Ba₂Bi₂O₅ in P2₁/c (ε_biax = -2.4% in the (001) plane) was studied in BLYP (remark: doubtful), where its hole effective mass mh* harmonically averaged over directions equals 1.406 m_e.

lanthanum lutetium oxide (LaLuO₃) in P3m1 was studied in r²SCAN, where its hole effective mass mh* harmonically averaged over directions equals 1.252 m_e.

Ga2SiO5 in Pnnm (+1% biaxial strain in the (010) plane) was studied in PBE (remark: doubtful), where its hole effective mass mh* harmonically averaged over directions equals 4.229 m_e.

monoclinic soda ash (ε_biax = +2.4% in the (100) plane) was studied in PBE (remark: doubtful), where its hole effective mass mh* harmonically averaged over directions equals 3.159 m_e.

NaRbSn2I6 in P4/mmm was studied in PBE, where its hole effective mass mh* harmonically averaged over directions equals 0.045 m_e.

GeSi2O6 in C222 (-1.6% biaxial strain in the (010) plane) was studied in PBEsol+D3(BJ) (remark: doubtful), where its hole effective mass mh* harmonically averaged over directions equals 2.931 m_e.

InAlS₃ in Cm (-1% strain applied along the [010] axis) was studied in PBE+D3(BJ) (remark: doubtful), where its hole effective mass mh* harmonically averaged over directions equals 0.638 m_e.

Within r²SCAN+rVV10, SeICl in R3̄ is found to have a hole effective mass mh* harmonically averaged over directions of 0.783 m_e.